Simulation summary

crystal, symmetry, functional, result
NaLaUS4, Imma, r2SCAN+rVV10, U-projected spin moment magnitude from a calculation with spin-orbit coupling 1.78 μ_B; total spin magnetic moment with spin-orbit coupling 1.90 μB per formula unit
NpCo2Ge2, I4/mmm, r2SCAN, Np-projected spin moment magnitude from a calculation with spin-orbit coupling 3.44 μ_B; Co-projected spin moment magnitude from a calculation with spin-orbit coupling 1.08 μ_B
RbCoNpS3, P21/m, r2SCAN+rVV10, Co-projected spin moment magnitude from a calculation with spin-orbit coupling 1.88 μ_B; Np-projected spin moment magnitude from a calculation with spin-orbit coupling 2.96 μ_B
K4CeU3S8, R-3m, r2SCAN+rVV10, Ce-projected spin moment magnitude from a calculation with spin-orbit coupling 1.05 μ_B; U-projected spin moment magnitude from a calculation with spin-orbit coupling 2.42 μ_B; total spin magnetic moment with spin-orbit coupling 9.66 μB per formula unit
GdCmV2O8, I-4m2, r2SCAN, Gd-projected spin moment magnitude from a calculation with spin-orbit coupling 6.85 μ_B; absolute local spin moment on curium including SOC 6.24 μ_B; total spin magnetic moment with spin-orbit coupling 0.14 μB per formula unit
Mn3NiPt12, P4/mmm, r2SCAN, Mn-projected spin moment magnitude from a calculation with spin-orbit coupling 4.03 μ_B; Ni-projected spin moment magnitude from a calculation with spin-orbit coupling 0.85 μ_B; Pt-projected spin moment magnitude from a calculation with spin-orbit coupling 0.16 μ_B; total spin magnetic moment with spin-orbit coupling 14.65 μB per formula unit
Ag2HgRuF8, P2/m, r2SCAN, Ru-projected spin moment magnitude from a calculation with spin-orbit coupling 1.13 μ_B
Rb2PaS3, C2/m, r2SCAN+rVV10, Pa-projected spin moment magnitude from a calculation with spin-orbit coupling 0.86 μ_B
Ce2PuTaN5, Cmc21, r2SCAN, Ce-projected spin moment magnitude from a calculation with spin-orbit coupling 0.77 μ_B; Pu-projected spin moment magnitude from a calculation with spin-orbit coupling 3.55 μ_B; total spin magnetic moment with spin-orbit coupling 5.80 μB per formula unit
La12Co6Au, Im-3, r2SCAN, Co-projected spin moment magnitude from a calculation with spin-orbit coupling 0.90 μ_B; total spin magnetic moment with spin-orbit coupling 1.00 μB per formula unit
Na2MnPa2Se6, C2/m, r2SCAN+rVV10, Mn-projected spin moment magnitude from a calculation with spin-orbit coupling 4.45 μ_B; Pa-projected spin moment magnitude from a calculation with spin-orbit coupling 0.87 μ_B
RbNp(PO4)2, C2/m, r2SCAN, Np-projected spin moment magnitude from a calculation with spin-orbit coupling 1.68 μ_B; total spin magnetic moment with spin-orbit coupling 1.88 μB per formula unit
(O2)BiF6, P-1, r2SCAN+rVV10, O-projected spin moment magnitude from a calculation with spin-orbit coupling 0.28 μ_B
CuZn4(TeO3)4Cl2, P-1, r2SCAN, Cu-projected spin moment magnitude from a calculation with spin-orbit coupling 0.66 μ_B
GdZnTl, P63/mmc, r2SCAN, Gd-projected spin moment magnitude from a calculation with spin-orbit coupling 7.23 μ_B; total spin magnetic moment with spin-orbit coupling 7.42 μB per formula unit
Ba2BiCmO6, P2_1/c, r2SCAN, absolute local spin moment on curium including SOC 6.05 μ_B
CsAgPuSe3, Cmcm, r2SCAN+rVV10, Pu-projected spin moment magnitude from a calculation with spin-orbit coupling 4.07 μ_B
CsTlPaBr6, P-31c, r2SCAN+rVV10, Pa-projected spin moment magnitude from a calculation with spin-orbit coupling 0.90 μ_B; total spin magnetic moment with spin-orbit coupling 0.93 μB per formula unit
CmTa2O7, C2/m, r2SCAN, absolute local spin moment on curium including SOC 5.80 μ_B; total spin magnetic moment with spin-orbit coupling 5.83 μB per formula unit
CrHfSe4, P2/m, r2SCAN+rVV10, Cr-projected spin moment magnitude from a calculation with spin-orbit coupling 2.74 μ_B; total spin magnetic moment with spin-orbit coupling 2.40 μB per formula unit
CsPu2Cl7, Cmmm, r2SCAN+rVV10, Pu-projected spin moment magnitude from a calculation with spin-orbit coupling 4.53 μ_B
RbZnPuTe3, Cmcm, r2SCAN+rVV10, Pu-projected spin moment magnitude from a calculation with spin-orbit coupling 4.80 μ_B; total spin magnetic moment with spin-orbit coupling 4.87 μB per formula unit
RaPuCl6, R-3, r2SCAN+rVV10, Pu-projected spin moment magnitude from a calculation with spin-orbit coupling 3.67 μ_B; total spin magnetic moment with spin-orbit coupling 3.84 μB per formula unit
Cs2KUTe4, P2/m, r2SCAN+rVV10, U-projected spin moment magnitude from a calculation with spin-orbit coupling 1.55 μ_B